First-principles data

Q: What does LDA give for scandium aluminum oxide (ScAlO3) (space group R3c, No. 161)?
A: The electron effective mass m* is 2.64 m0.

Task: estimate the LAK result for Al5PSb4 (space group I-4, No. 82) (-1.2% biaxial strain in the (001) plane).
Answer: volume per atom 28 Å³/atom

Q: What does LDA give for CdSc2Ag intermetallic (space group P4/mmm, No. 123)?
A: The volume per atom is 19 Å³/atom.

Task: estimate the PBEsol+SOC result for FrCsAgScCl6 (space group F-43m, No. 216) (remark: without LO-TO splitting).
Answer: highest optical phonon frequency at Γ 293 cm⁻¹

Task: estimate the MACE-MPA-0 (machine-learned potential) result for strontium lanthanum iridium germanide (SrLaIr4Ge4) (space group Cmmm, No. 65).
Answer: formation enthalpy -0.7 eV atom⁻¹

Q: What does HISS+SOC give for vanadium hafnium niobium carbide (VHfNbC3) (space group P-3m1, No. 164)?
A: The calculated band gap is 0.0 eV.

Q: What does LAK give for Ti2Nb2C3 (space group I4/mmm) (remark: doubtful: it includes the strain energy of another functional's geometry)?
A: The formation enthalpy is -0.7 eV atom⁻¹.

Q: What does r2SCAN give for ScIrRhGa intermetallic (space group F-43m, No. 216) (remark: without LO-TO splitting)?
A: The highest optical phonon frequency at Γ is 278 cm⁻¹.